{"formula": "TeSe2", "sg": "C2/m", "xc": "r2SCAN+rVV10", "exfoliation energy [meV/Å²]": 15.2, "exfoliation energy [meV/atom]": 101, "exfoliation energy from a better stacking [meV/Å²]": 19.1}
{"formula": "orthorhombic ScInS₃", "sg": "Cmc2₁", "xc": "r2SCAN+rVV10", "exfoliation energy [meV/Å²]": 17.8, "exfoliation energy [meV/atom]": 44, "layer ionisation energy [eV]": 6.89, "layer electron affinity [eV]": 4.52}
{"formula": "monoclinic Ba₄NS", "sg": "C2/m", "xc": "r2SCAN+rVV10", "exfoliation energy [meV/Å²]": 47.4, "exfoliation energy [meV/atom]": 247, "exfoliation energy from a better stacking [meV/Å²]": 48.7, "layer states at Fermi level [per eV per atom]": 0.86, "layer work function [eV]": 2.92}
{"formula": "rhombohedral Ti₂SbSe₂", "sg": "R3̄m", "xc": "r2SCAN+rVV10", "exfoliation energy [meV/Å²]": 22.7, "exfoliation energy [meV/atom]": 53, "layer states at Fermi level [per eV per atom]": 0.86, "layer work function [eV]": 5.09, "layer net moment [μB per formula unit]": 1.23}
{"formula": "monoclinic Zr₂AsSe₆", "sg": "C2/m", "xc": "r2SCAN+rVV10", "exfoliation energy [meV/Å²]": 17.4, "exfoliation energy [meV/atom]": 71, "exfoliation energy from a better stacking [meV/Å²]": 19.4, "layer states at Fermi level [per eV per atom]": 0.33, "layer work function [eV]": 6.08}
{"formula": "TiOBr", "sg": "Pmmn", "xc": "r2SCAN+U+rVV10", "exfoliation energy [meV/Å²]": 15.0, "exfoliation energy [meV/atom]": 33, "layer ionisation energy [eV]": 5.94, "layer electron affinity [eV]": 4.60}
{"formula": "monoclinic AuAlTe₂", "sg": "Cc", "xc": "r2SCAN+rVV10", "exfoliation energy [meV/Å²]": 16.7, "exfoliation energy [meV/atom]": 85, "layer ionisation energy [eV]": 5.25, "layer electron affinity [eV]": 3.24}
{"formula": "orthorhombic CuC₅O₂N₂H₃Br", "sg": "Pmc2₁", "xc": "r2SCAN+rVV10", "exfoliation energy [meV/Å²]": 23.8, "exfoliation energy [meV/atom]": 45, "layer states at Fermi level [per eV per atom]": 0.13, "layer work function [eV]": 4.38}
{"formula": "Nb2PdSe4S2", "sg": "C2/m", "xc": "r2SCAN+rVV10", "exfoliation energy [meV/Å²]": 22.1, "exfoliation energy [meV/atom]": 77, "layer states at Fermi level [per eV per atom]": 0.19, "layer band overlap [eV]": 0.54, "layer work function [eV]": 5.34}
{"formula": "orthorhombic HTeO₃", "sg": "Pna2₁", "xc": "r2SCAN+rVV10", "exfoliation energy [meV/Å²]": 40.6, "exfoliation energy [meV/atom]": 77, "layer ionisation energy [eV]": 7.86}
{"formula": "triclinic TiICl₂", "sg": "P1̄", "xc": "r2SCAN+U+rVV10", "exfoliation energy [meV/Å²]": 10.4, "exfoliation energy [meV/atom]": 48, "exfoliation energy from a better stacking [meV/Å²]": 12.1}
{"formula": "Sr2RhGa", "sg": "R3m", "xc": "r2SCAN+rVV10", "exfoliation energy [meV/Å²]": 44.4, "exfoliation energy [meV/atom]": 176, "layer states at Fermi level [per eV per atom]": 0.57, "layer work function [eV]": 2.85, "layer thickness between outermost nuclei [Å]": 3.99}
{"formula": "La2OI3", "sg": "C2/m", "xc": "r2SCAN+rVV10", "exfoliation energy [meV/Å²]": 14.3, "exfoliation energy [meV/atom]": 54, "layer ionisation energy [eV]": 4.21}
{"formula": "PaHI2", "sg": "R3m", "xc": "r2SCAN+rVV10", "exfoliation energy [meV/Å²]": 16.2, "exfoliation energy [meV/atom]": 56, "layer work function [eV]": 3.55, "layer net moment [μB per formula unit]": 2}
{"formula": "monoclinic CaB₂N₂H₁₀", "sg": "C2", "xc": "r2SCAN+rVV10", "exfoliation energy [meV/Å²]": 17.5, "exfoliation energy [meV/atom]": 22, "layer ionisation energy [eV]": 5.54, "layer electron affinity [eV]": 1.08}
{"formula": "rhombohedral Nb₃VSe₈", "sg": "R3̄m", "xc": "r2SCAN+rVV10", "exfoliation energy [meV/Å²]": 21.8, "exfoliation energy [meV/atom]": 76, "exfoliation energy from a better stacking [meV/Å²]": 23.9, "layer states at Fermi level [per eV per atom]": 0.30, "layer work function [eV]": 5.27}
{"formula": "tetragonal YFeB", "sg": "P4/nmm", "xc": "r2SCAN+rVV10", "exfoliation energy [meV/Å²]": 107.8, "exfoliation energy [meV/atom]": 212, "layer states at Fermi level [per eV per atom]": 0.24, "layer band overlap [eV]": 0.49, "layer work function [eV]": 3.39}
{"formula": "trigonal Ce(HPO₃)₂", "sg": "P3̄m1", "xc": "r2SCAN+rVV10", "exfoliation energy [meV/Å²]": 16.6, "exfoliation energy [meV/atom]": 43, "layer ionisation energy [eV]": 7.03, "layer electron affinity [eV]": 5.30, "layer thickness between outermost nuclei [Å]": 6.21}
{"formula": "orthorhombic ZnInF₃", "sg": "Cmcm", "xc": "r2SCAN+rVV10", "exfoliation energy [meV/Å²]": 26.1, "exfoliation energy [meV/atom]": 63, "exfoliation energy without relaxing the layer [meV/Å²]": 35.0, "exfoliation energy from a better stacking [meV/Å²]": 31.7}
{"formula": "trigonal AsTeAt", "sg": "P3m1", "xc": "r2SCAN+rVV10", "exfoliation energy [meV/Å²]": 19.2, "exfoliation energy [meV/atom]": 93, "layer step in vacuum level [eV]": 0.20}
{"formula": "GaSe2", "sg": "P-1", "xc": "r2SCAN+rVV10", "exfoliation energy [meV/Å²]": 18.3, "exfoliation energy [meV/atom]": 86, "layer ionisation energy [eV]": 4.88, "layer electron affinity [eV]": 3.80}
{"formula": "monoclinic NiMnS₄", "sg": "C2/m", "xc": "r2SCAN+rVV10", "exfoliation energy [meV/Å²]": 19.9, "exfoliation energy [meV/atom]": 64, "layer ionisation energy [eV]": 5.93, "layer electron affinity [eV]": 5.69}
{"formula": "monoclinic IrF₃", "sg": "C2/m", "xc": "r2SCAN+rVV10", "exfoliation energy [meV/Å²]": 17.2, "exfoliation energy [meV/atom]": 54, "exfoliation energy from a better stacking [meV/Å²]": 19.2}
{"formula": "orthorhombic MoO₃", "sg": "Cmcm", "xc": "r2SCAN+rVV10", "exfoliation energy [meV/Å²]": 23.3, "exfoliation energy [meV/atom]": 41, "layer ionisation energy [eV]": 8.36, "layer electron affinity [eV]": 8.01}